Computed values

Q: What does r2SCAN+rVV10 give for a free-standing (001) film of 6 cation layers cut from polar orthorhombic (Pca21) ZrO2 (polar axis c, with 2 HF taken up on each face per 27 Å² cell, faces named by its polarization as cut) (remark: not checked against measurements; the film left that phase as it relaxed, and what it became depends on the search; rough, as the bare film leaves this phase)?
A: The energy change from the bare film (per HF taken up, negative if favorable) is -2.413 eV.

Task: estimate the PBEsol on r2SCAN+rVV10 geometries result for a free-standing (011) film of 8 cation layers cut from polar orthorhombic (Pca21) HfO2 (polar axis c, with 1 × (O added as a peroxide) on each face per 37 Å² cell) (remark: not checked against measurements; includes the effect of the field from its faces' net charge; it may have no barrier to the lower form; rough, as the bare film leaves this phase; only metastable).
Answer: energy change from the bare film (per O added as a peroxide, taking up O2, negative if favorable) 0.896 eV